According to r²SCAN (VASP), Zr on Si's site at the single Shockley stacking fault (3,1) on (0001) in SiC (P63mc) (4H polytype, Zhdanov numbers counted towards the Si face, charge 0) (remark: not checked against measurements) has a segregation energy (on the site nearest the fault plane, negative if bound, from the bulk's cubic site) of 0.232 eV and a segregation energy (on the lowest site near the fault, negative if bound, from the bulk's cubic site) of -0.006 eV.

According to PBEsol on r²SCAN geometries, S on Ru's site at the coherent twin boundary on (10-12) in Ru (ruthenium metal) (P63/mmc) (remark: not checked against measurements; the reference site may not be converged; a lower structure may be missing) has a segregation energy (on the tighter site in the fault plane, negative if bound) of -1.550 eV.